Calculated properties

formula  system  functional  remark  nuclear quadrupole coupling constant C_Q of ¹⁷O [MHz]
gallium zinc oxide (amorphous, 1 Ga per 5 Zn)  O atom (bonded to 4 Zn; 3.32 Å from the defect) at an O vacancy (charge +2; the missing O was bonded to 1 Ga and 2 Zn; nearest metals Ga at 2.4 Å, Zn at 2.7 Å, Zn at 2.7 Å, Zn at 2.7 Å and Zn at 2.8 Å)  HSE06 on r²SCAN geometries  such values missed their lab check; a learned potential made the glass; the sign means little, as η is near 1  1.53